First-principles data

TlNbO3 (R3m, no. 160); r2SCAN+rVV10; formation enthalpy -2.32 eV/atom
Pt2Ag5H4 (Cmmm, no. 65); r2SCAN+D4; formation enthalpy 0.00 eV/atom
Ni4TaNb3Sb4O24 (P2, no. 3); r2SCAN+U; formation enthalpy -2.14 eV/atom
α-AlF3; DFT-r2SCAN; formation enthalpy -3.89 eV/atom; vs measured: formation enthalpy -1505 kJ/mol (298 K)